| Compound | Space group | Case | Method | Calculated minimum vertical band gap [eV] |
|---|---|---|---|---|
| Mg6ZnO7 | I4/mmm | +2.4% isotropic strain within the (110) plane | HSEsol | 5.082 |
| Ba2CN2Br2 | C2/m | -1.5% isotropic strain within the (001) plane | DD-RSH-CAM+SOC | 6.687 |